Computed values

[r2SCAN+rVV10] O₂ on anatase TiO₂(001) after fluorination, bearing 4.7 terminal F per square nanometre, adsorbed without dissociation, 0.78/nm² (remark: not checked against measurements; the real surface's reconstruction is left out): adsorption energy (negative if bound) = -0.17 eV
[r²SCAN] additional F atom in a-W₆₄B₂₀N₁₆, mean across simulation boxes, uncorrected for zero-point motion (remark: not checked against measurements; a site's energy may be too low, if the glass itself settled; a most stable site has a host atom moved to another place, and a lower one may have been missed; one hop may have a higher saddle; a cell of the glass isn't fully settled; the settled glass's own saddles weren't calculated, which makes the barrier unsure; an unconverged hop may be higher; leaves out a cell with no converged saddle; for H in metallic glasses such barriers are mostly above the measured ones; a learned potential made the glass): diffusivity activation energy (Ea) = 3.36 eV
[optB88-vdW//rev-vdW-DF2] surface reaction (CH₃)₂NNH₂(ads) → N(CH₃)₂(ads) + NH₂(ads) on (CH₃)₃CN-covered Mo(110) (2.9 (CH₃)₃CN per nm²), 1.75 nm² of surface per periodic cell (remark: the same calculation in rev-vdW-DF2 missed its lab check on clean surfaces' barriers; any barrier to entering the layer is left out): Ea,app (from the gas-phase reactant) = -0.27 eV
[HSE06] zinc-blende GaP [F-43m], Sc on Ga's site, in its lowest form at each charge (remark: not checked against measurements): diagonal component of the isotropic elastic dipole tensor, P11 = P22 = P33 (charge state 0, positive for lattice expansion) = 6.3 eV
[r²SCAN] IrO₂ (iridium oxide) [P4₂/mnm, No. 136], dissolved Ge, chemical potentials bounded by the elemental phases or spontaneous vacancy formation, competing compounds not considered (remark: not checked against measurements): activation energy for interstitial diffusion at equilibrium under Ir-rich conditions, referenced to the most stable site = 6.36 eV, activation energy for interstitial diffusion at equilibrium under O-rich conditions, referenced to the most stable site = 9.22 eV
[r2SCAN-D4/SMD//B3LYP-D4] Sn-O bond breaking by HF₂⁻(aq) in SnO₂ modeled as a Sn(OH)₃-OSn(OH)₃ cluster, 6 additional explicit water molecules, 1 M etchant, pathway in which the metal first binds the incoming group (remark: this method missed its lab check; the change with temperature is unreliable; the metal has fewer neighbors than in many solids, so may react far more easily than its film; the metal may hold too few waters; ωB97M-V's barriers on metals are below measured ones; forms with a further bridge, which can be much lower, were left out): base-10 logarithm of the per-bond Eyring rate in s⁻¹ at 80 °C and an etchant concentration of 1 mol L⁻¹ = 5.0
[TASK on r2SCAN geometries] InSb (F-43m) with Si on 6.25% of the In sites (9.0×10²⁰ cm⁻³), periodic array of neutral dopants, at the undoped r2SCAN+rVV10 lattice, no spin-orbit coupling (remark: the same calculation in HSE06 missed its lab check): absorption-edge blueshift of the pristine host in the rigid-band approximation (RBA) at equivalent electron doping = 1.219 eV, rigid-band electron optical effective mass of the undoped host at equal carrier density = 0.215 m0, unscreened plasma energy Ep for an equal density of conduction electrons in the frozen band structure of the undoped crystal = 2.40 eV
[r2SCAN+rVV10] a bilayer of MoSiGeN4 (N-Si-N-Mo-N-Ge-N from the bottom) on WSi2N4 in AbBcBbA CaAbAaC stacking, sites lettered from the bottom, anions in capitals, strained to a common lattice (remark: not checked against measurements): energy of the valence band top at the Gamma point measured from the vacuum level above = -5.842 eV, share of the VBM partial charge density in layer 1 from the bottom = 83 %, share of the VBM partial charge density in layer 2 from the bottom = 17 %, K-valley conduction band edge Ec relative to the vacuum level on the upper side = -4.267 eV, layer-projected weight of the conduction band minimum (CBM) on layer 1 from the bottom = 0.00 %, layer-projected weight of the conduction band minimum (CBM) on layer 2 from the bottom = 100 %
[DD-r2SCAN] bixbyite indium oxide [Ia-3, No. 206], N–H defect pair (N(O)–Hᵢ), total magnetic moment 1 μB for q = +1 and 0 μB for q = 0, metastable configuration at q = 0 (remark: one charge is never the lowest (negative U)): configuration coordinate displacement ΔQ for the +1/0 transition = 2.86 amu^½ Å, maximum ionic displacement between the +1 and 0 charge states = 0.25 Å
[r2SCAN molecular dynamics] hydroxylated m-HfO₂ (001) bearing 7.6 bridge-bonded OH groups per nm², one impact of a neutral 25 eV Ar atom, incident along the normal, aimed at a point 0.1 Å from the highest Hf atom, on a line that passes 1.83 Å from O at the top and 1.78 Å from O 0.3 Å below the top, slab at 0 K (remark: not checked against measurements; one trajectory, not a mean): N_broken, slab bonds still broken between remaining atoms after relaxing = 0.00
[ωB97M-V/SMD//B3LYP-D4] intermediate (INT) along the aqueous-phase pathway for Y–O bond breaking by F⁻ in the YCl₂(H₂O)-OY(OH)₂(H₂O) cluster model of Y₂O₃, 3 further explicit waters, etchant at 1 mol/L, a path on which the metal first binds the new group; at this point: with the bond whole and a new group other than water on the metal: Wiberg bond index of the newly formed Y–F bond = 0.60
[r2SCAN ΔSCF on r2SCAN+rVV10 geometries] clean, dimerized Si₀.₅Ge₀.₅(100) with p(2x2) dimer buckling, O atom (bonded to C) of intact adsorbed CO, areal coverage of 0.82 per square nanometer (remark: not checked against measurements; one random arrangement of the alloy): initial-state term of ΔEB(O 1s) relative to O attached to C in CO gas = 0.74 eV
[rev-vdW-DF2 + harmonic transition-state theory] outward diffusion of N at the Al-terminated Al3Ti(110) surface, 1.4 N atoms/nm², from its most stable site up to 2.15 Å deep to that on the surface (remark: not checked against measurements): log₁₀[k(200 °C)/s⁻¹] = 2.4, log₁₀[k(300 °C)/s⁻¹] = 4.2, log₁₀[k(400 °C)/s⁻¹] = 5.5
[PBE0-D3(BJ)//ωB97X-D3(BJ)] gas-phase reaction In(CH₃)₂I + HI → In(CH₃)I₂ + CH₄ (remark: the same calculation in ωB97M-V missed its lab check on activation energies): enthalpy of activation at 298 K (singlet pathway, from separated reactants) = 18.9 kJ/mol
[HSE06] β-Ga2O3 [C2/m], Se on O's site, charge +1, spin 1/2, on the O site with 3 Ga at a mean 1.91 Å, about C1 symmetry, nucleus: Se with 3 Ga at 2.32 to 2.51 Å and 1 O at 2.56 Å, part of the defect and with the most spin (remark: this charge is never the stable one; the isotropic part lacks core polarization; in a test radical the isotropic part was over 25% off the all-electron value): smallest-magnitude principal value of the ⁷⁷Se hyperfine tensor = -21.4 MHz, ⁷⁷Se A-tensor principal component (middle by magnitude) = -30.5 MHz, principal value of A(⁷⁷Se) with the largest magnitude = 922 MHz
[HSE06 on r2SCAN+rVV10 geometries] wurtzite Al0.75Sc0.25N with Zn on 8.33% of the cation sites and Ti on 8.33% of the cation sites, stress-free, one quasi-random Al28Sc12Ti4Zn4N48 cell (remark: this method missed its lab check): calculated bandgap (counting any defect levels) = 2.9 eV
[RPBE] a single Mn adatom at a close-packed step of Al(100) (remark: the same calculation in r2SCAN+rVV10 missed its lab check on barriers; the adatom is metastable, as it's lower once it enters or rearranges the surface): terrace migration energy for hopping, upper terrace = 0.759 eV, activation energy for adatom hopping along the foot of the step = 0.359 eV, step-descent barrier by hopping, from the upper step edge = 0.996 eV, ΔEES for the hopping mechanism, ETS(descent) − ETS(terrace) = 0.169 eV, interlayer diffusion barrier by the exchange (push-out) mechanism, from the upper step edge = 0.185 eV, Ehrlich–Schwöbel barrier via atomic exchange (saddle-point energy at the step minus that on the terrace) = -0.641 eV
[B3LYP-D4/C-PCM] Ge-Si bond breaking by OH⁻(aq) in SiGe modeled as a Ge(SiH₃)(OH)F-SiH₃ cluster, 1 M etchant, 3 more waters treated explicitly, associative channel (remark: this method missed its lab check; ωB97M-V's barriers for Ge and SiGe are far above those from measured etch rates): Gibbs free energy at 25 °C of the upper point relative to the lower point (points taken from the ωB97M-V barrier) = 91.9 kJ/mol
[r²SCAN] Co_Al at the RuAl(110)/α-quartz SiO₂(0001) coincidence interface with O-terminated SiO₂, on the most loosely packed Al site, 1.26 nm²/solute, 10:6 matched surface cells, rotated 0°, SiO₂ strained by 1.1%/-1% (remark: not checked against measurements; an idealized interface, with no sites tried inside the SiO2; the partner has distorted; the host has moments that may be an artifact; the interface was relaxed in a higher electronic state): segregation energy relative to a substitutional site in bulk RuAl (negative = favorable segregation) = 0.24 eV
[RPBE on r2SCAN geometries] TaN (tantalum nitride) [P-6m2, No. 187], dissolved In, chemical potentials bounded by the elemental phases or spontaneous vacancy formation, competing compounds not considered (remark: not checked against measurements): activation energy for interstitial diffusion at equilibrium under Ta-rich conditions, referenced to the most stable site = 13.23 eV, activation energy for interstitial diffusion at equilibrium under N-rich conditions, referenced to the most stable site = 15.12 eV
[ωB97M-V//r2SCAN+rVV10] EtOH adsorbed on α-quartz SiO2(10-10) with 7.6 vicinal silanols per nm², coverage 0.76 per nm², intact (remark: the same calculation in r2SCAN+rVV10 missed its lab check): adsorption energy (negative if bound) = -0.75 eV
[RPBE on r2SCAN geometries] Ta (tantalum) [Im-3m, No. 229], La on Ta's site at the coherent twin boundary on (112), after a lateral shift from the ideal structure (remark: not checked against measurements): ΔE_seg at the r2SCAN-preferred site near the fault (not the lowest-energy site in the present method), negative if bound = -0.111 eV
[ωB97M-V/SMD//B3LYP-D4] TS2 for Si-O bond cleavage in Si(CH₃)(OH)₂-OSiH₃ by HF in water, a cluster model of a low-k organosilicate, 4 further explicit waters, etchant at 1 mol/L, associative path; at this point: H transfer: Si-O Wiberg bond order (bond to the leaving group) = 0.40, partial charge on the central Si from IAO population analysis = 1.82 e, IAO charge on the leaving O = -0.92 e
[RPBE//rev-vdW-DF2] elementary step Si₃H₈* ⟶ SiH₃SiH₂* + SiH₃* on NiSi₂(111) (Si termination) precovered with 1.7 PF₃/nm², 1.15 nm² of surface per periodic cell (remark: not checked against measurements; an adsorbed state may be short-lived): energy of reaction with all species adsorbed separately = -1.12 eV